- Cs2AmCl4 in I4/mmm: r2SCAN+rVV10 electric field gradient Vzz at Cs -3.46 ×10²¹ V/m², quadrupole asymmetry parameter for cesium 0.00, size of the Cs NMR quadrupolar coupling CQ 0.287 MHz, highest pure quadrupole resonance frequency of cesium 0.062 MHz
- tetragonal Ba5ZnGa2 in I4/mcm: r²SCAN Ga–Ga nearest-neighbor distance 2.47 Å, nearest-neighbour Ba–Ga distance 3.57 Å, nearest-neighbour Ba–Zn distance 3.70 Å